First-principles data

According to r2SCAN, B2 Co1 W2 (Immm) has a rms displacement along one axis at 0 K (W) of 0.024 Å, a rms displacement along one axis at 0 K (Co) of 0.035 Å and a rms displacement along one axis at 0 K (B) of 0.054 Å.
According to r2SCAN, La1 P1 S1 (Pnma) has a rms displacement along one axis at 0 K (La) of 0.034 Å, a rms displacement along one axis at 0 K (P) of 0.053 Å and a rms displacement along one axis at 0 K (S) of 0.050 Å.
At the r2SCAN level, hexagonal Li2O2 shows a rms displacement along one axis at 0 K (Li) of 0.082 Å and a rms displacement along one axis at 0 K (O) of 0.059 Å.
According to r2SCAN, Al1 In1 O3 (R-3) has a rms displacement along one axis at 0 K (In) of 0.032 Å, a rms displacement along one axis at 0 K (Al) of 0.043 Å and a rms displacement along one axis at 0 K (O) of 0.051 Å.
At the r2SCAN level, ZrPN3 (C2/c) shows a rms displacement along one axis at 0 K (Zr) of 0.034 Å, a rms displacement along one axis at 0 K (P) of 0.037 Å and a rms displacement along one axis at 0 K (N) of 0.051 Å.
According to r2SCAN+rVV10, stibioclaudetite (SbAsO3) (P2_1/c) has a rms displacement along one axis at 0 K (Sb) of 0.039 Å, a rms displacement along one axis at 0 K (As) of 0.041 Å and a rms displacement along one axis at 0 K (O) of 0.064 Å.
According to r2SCAN, Be1 Cd1 S2 (Pmc2_1) has a rms displacement along one axis at 0 K (Cd) of 0.043 Å, a rms displacement along one axis at 0 K (Be) of 0.070 Å and a rms displacement along one axis at 0 K (S) of 0.049 Å.
At the r2SCAN+U level, Ba1 O11 V6 (Cmcm) shows a rms displacement along one axis at 0 K (Ba) of 0.034 Å, a rms displacement along one axis at 0 K (V) of 0.039 Å and a rms displacement along one axis at 0 K (O) of 0.054 Å.